* (110) InGa$_2$P$_3$ surface (Cmc2$_1$), 11.6 Å thick: r2SCAN ionisation energy 5.59 eV
* Sn3Hf3S6TeSe5 (P31m): PBE+D3(BJ) (remark: doubtful: the gap is so narrow that the bands may be inverted) reciprocal of the direction-averaged inverse hole effective mass 0.292 mₑ
* SrAu$_2$ (P6/mmm), neutral $\mathrm{Au_{i}}$ center, 36-site supercell: PBE largest atomic shift in the host crystal 1.296 Å
* Mo$_3$Ni$_2$ (C2/m): PBE D$_{calc}$ 9.800 g cm⁻³, mean nearest-neighbor separation 2.553 Å, lattice parameter along the a axis 12.54 Å, lattice parameter b 4.283 Å, lattice parameter c 2.607 Å, angle β between the conventional lattice vectors a and c 101.3 degrees
* (110) rock salt TaC surface, 6.3 Å thick: PBEsol mean nearest-neighbor separation 2.127 Å, distance between the top and bottom atomic planes of the slab 4.726 Å, closest atom–atom distance 2.085 Å
* AuSn (Cmcm), neutral $\mathrm{V_{Sn}}$ center, (11$\bar{2}$0) biaxial strain ε = -1.5%, 32-atom cell, Sn-rich limit: PBEsol ΔE$_f$ 1.34 eV
* MoPI (P6$_3$mc), nanosheet, number of layers: 2: rev-vdW-DF2 (remark: doubtful) E$_{vac}$ − E$_F$ 3.59 eV
* Pb2AlNbO6 (P4/mmm), neutral Pb-on-Al antisite, 40-atom cell: PBEsol (remark: doubtful) total magnetization of the cell 0.099 Bohr magnetons, maximum site-projected spin moment 0.022 Bohr magnetons